Computed values

PBE0 gives the $\mathrm{N_{B}}$-$\mathrm{H_{i}}$ associate in h-boron nitride in #194 (remark: the host may rearrange around N_B–H_i(-1)) a binding energy (positive if they attract) (N_B(0) + H_i(-1) → N_B–H_i(-1)) of 1.14 eV.
DFT-r2SCAN predicts that neutral $\mathrm{V_{O}}$ in lanthanum copper oxide La$_4$CuO$_7$ in #12 (2b site (0, 0.5, 0), under O-rich conditions) has a unrelaxed formation energy of 3.25 eV and a change of net moment of 0.0 μB.